r²SCAN predicts that Ca3Sc2O7 (I4/mmm) (remark: without LO-TO splitting) has a highest-frequency Γ mode without LO–TO splitting of 631 cm-1.